Calculations on Sr2Bi2O7 (Imma) (at 300 K) with r2SCAN yield an intragrain lattice thermal conductivity along a for a grain size of 100 nm of 1.6 W/(m·K), a lattice contribution to the thermal conductivity along b within one grain of size 100 nm of 1.8 W/(m·K) and an intragranular κ_lat along the c axis (grain size 100 nm) of 1.2 W/(m·K).
Calculations on Na2AuSb (Cmcm, #63) (at 300 K) with r²SCAN+rVV10 yield an intragrain lattice thermal conductivity along a for a grain size of 100 nm of 0.67 W/(m·K), a lattice contribution to the thermal conductivity along b within one grain of size 100 nm of 0.55 W/(m·K) and an intragranular κ_lat along the c axis (grain size 100 nm) of 0.95 W/(m·K).
Calculations on BaMn2(P2O7)2 (P-1) (at 600 K) with r²SCAN+U yield an intragrain lattice thermal conductivity along a for a grain size of 100 nm of 1.9 W/(m·K), a lattice contribution to the thermal conductivity along b within one grain of size 100 nm of 1.9 W/(m·K) and an intragranular κ_lat along the c axis (grain size 100 nm) of 1.1 W/(m·K).
Calculations on Zn2SiO4 (R-3) (at 600 K) with r2SCAN yield an intragrain lattice thermal conductivity along a for a grain size of 100 nm of 1.9 W/(m·K), a lattice contribution to the thermal conductivity along b within one grain of size 100 nm of 1.9 W/(m·K) and an intragranular κ_lat along the c axis (grain size 100 nm) of 3.0 W/(m·K).
With r²SCAN+U, we obtain for In2CrF6 (P-1, #2) (at 300 K) an intragrain lattice thermal conductivity along a for a grain size of 100 nm of 1.5 W/(m·K), a lattice contribution to the thermal conductivity along b within one grain of size 100 nm of 1.1 W/(m·K) and an intragranular κ_lat along the c axis (grain size 100 nm) of 1.7 W/(m·K).
With r²SCAN+rVV10, we obtain for In2SeS2 (I41md) (at 300 K) an intragrain lattice thermal conductivity along a for a grain size of 100 nm of 1.1 W/(m·K), a lattice contribution to the thermal conductivity along b within one grain of size 100 nm of 1.1 W/(m·K) and an intragranular κ_lat along the c axis (grain size 100 nm) of 0.84 W/(m·K).
With r²SCAN+rVV10, we obtain for Tl3Ca2USe6 (C2/m, #12) (at 300 K) an intragrain lattice thermal conductivity along a for a grain size of 100 nm of 0.72 W/(m·K), a lattice contribution to the thermal conductivity along b within one grain of size 100 nm of 0.70 W/(m·K) and an intragranular κ_lat along the c axis (grain size 100 nm) of 0.57 W/(m·K).
Calculations on CuGaTeS (Cc, #9) (at 300 K) with r2SCAN yield an intragrain lattice thermal conductivity along a for a grain size of 100 nm of 3.3 W/(m·K), a lattice contribution to the thermal conductivity along b within one grain of size 100 nm of 3.1 W/(m·K) and an intragranular κ_lat along the c axis (grain size 100 nm) of 3.6 W/(m·K).